B2 ScIr in Pm-3m, (110) surface, 6.8 Å film / hybrid DFT (HSE06) / electron work function 4.31 eV
Sc3SiSe2 in C2/c, (010)-oriented surface, 11.4 Å film / hybrid DFT (HSE06) / electron work function 3.66 eV
SrIn8 in I4/mmm, (100)-oriented surface, 4.9 Å film / DFT-LDA / electron work function 4.14 eV
ZrSn2S2Se4, P substituting for Se (P_Se) (site 4 of 4) in a sheet, 1 in 12 / MS2 (remark: doubtful) / electron work function 6.28 eV
Nb4Pt in Fmmm, (100)-oriented surface, 3.4 Å film / DFT (PBEsol) / electron work function 3.85 eV
SrRhGe3 in I4mm, (100)-oriented surface, 4.4 Å film / hybrid DFT (HSE06) / electron work function 3.87 eV
V9Mo2 in C2/m, (110)-oriented surface, 7.9 Å film / HISS / electron work function 4.19 eV
La2CoAg in P21/m, (010) surface, 11.1 Å film / DFT (PBEsol) / electron work function 2.91 eV